{"formula": "AuInO2", "sg": "P3m1", "xc": "DFT (PBE)", "remark": "doubtful: it includes the strain energy of another functional's geometry", "formation energy [eV/atom]": -0.4}
{"formula": "cubic BiAlPb2O6", "sg": "Fm-3m", "xc": "DFT (PBEsol)", "formation energy [eV/atom]": -1.5}
{"formula": "orthorhombic Sn2Ni3Pd3", "sg": "Pmm2", "xc": "SCAN", "remark": "doubtful: it includes the strain energy of another functional's geometry", "formation energy [eV/atom]": -0.2}
{"formula": "orthorhombic Cu3Mg2O5", "sg": "Imm2", "xc": "DFT (PBE)", "remark": "doubtful: it includes the strain energy of another functional's geometry", "formation energy [eV/atom]": -1.3}
{"formula": "Sn2GeSiO8", "sg": "Pmmm", "xc": "DFT (PBE)", "formation energy [eV/atom]": -1.7}
{"formula": "thortveitite (scandium disilicate)", "sg": "C2/m", "xc": "revTPSS", "remark": "doubtful: it includes the strain energy of another functional's geometry", "formation energy [eV/atom]": -3.2}
{"formula": "orthorhombic TaTiSi4", "sg": "F222", "xc": "MACE-MPA-0 (machine-learned potential)", "formation energy [eV/atom]": -0.5}
{"formula": "rhombohedral Al3Sc5N8", "sg": "R-3m", "xc": "DFT-LDA", "remark": "doubtful: it includes the strain energy of another functional's geometry", "formation energy [eV/atom]": -2.1}
{"formula": "monoclinic Ga3GdO6", "sg": "Cm", "xc": "MACE-MPA-0 (machine-learned potential)", "formation energy [eV/atom]": -2.3}
{"formula": "tetragonal Al5Sb4Bi", "sg": "I-4m2", "xc": "DFT (PBE)", "formation energy [eV/atom]": -0.1}
{"formula": "monoclinic VMnP2O8", "sg": "P2_1/m", "xc": "PBE+U", "formation energy [eV/atom]": -2.6}
{"formula": "orthorhombic Al2LiNaSe4", "sg": "C222_1", "xc": "r2SCAN meta-GGA", "formation energy [eV/atom]": -1.2}
{"formula": "trigonal Ga2Tl2SSe3", "sg": "P3m1", "xc": "MACE-MPA-0 (machine-learned potential)", "remark": "doubtful: it includes the strain energy of another functional's geometry", "formation energy [eV/atom]": -0.3}
{"formula": "Co3NiGeSi3", "sg": "R3", "xc": "DFT (PBEsol)", "formation energy [eV/atom]": -0.6}
{"formula": "CdMg3Te4", "sg": "P-4m2", "xc": "PET-MAD-S 1.6 (machine-learned potential)", "formation energy [eV/atom]": -1.0}
{"formula": "monoclinic PdPt3Si4", "sg": "Pm", "xc": "rSCAN", "remark": "doubtful: it includes the strain energy of another functional's geometry", "formation energy [eV/atom]": -0.6}
{"formula": "trigonal ReWS2Se2", "sg": "P3m1", "xc": "rev-vdW-DF2", "formation energy [eV/atom]": -0.5}
{"formula": "orthorhombic NaOH (sodium hydroxide)", "sg": "Pbcm", "xc": "DFT (PBE)", "formation energy [eV/atom]": -1.3, "experimental value": "NaOH (Cmcm): formation enthalpy -425.61 kJ/mol, or -1.4704 eV/atom (298.15 K)"}
{"formula": "hexagonal AlWTa", "sg": "P-6m2", "xc": "MACE-MPA-0 (machine-learned potential)", "formation energy [eV/atom]": 0.1}
{"formula": "MgSiO3", "sg": "Imm2", "case": "started as Cm", "xc": "PBE+D3", "formation energy [eV/atom]": -2.6, "experimental value": "MgSiO3 (enstatite, Pbca): formation enthalpy -1550 kJ/mol (298 K)"}
{"formula": "trirutile-type Li2MoF6", "sg": "P42/mnm", "xc": "RPBE", "remark": "doubtful: it includes the strain energy of another functional's geometry", "formation energy [eV/atom]": -2.6}
{"formula": "LaScO3", "sg": "P3m1", "xc": "WC", "formation energy [eV/atom]": -3.4}
{"formula": "orthorhombic Zr2SrBaO6", "sg": "Amm2", "xc": "DFT (PBEsol)", "formation energy [eV/atom]": -3.4}
{"formula": "monoclinic HgSnSeTe", "sg": "Pm", "xc": "DFT-LDA", "remark": "doubtful: it includes the strain energy of another functional's geometry", "formation energy [eV/atom]": -0.2}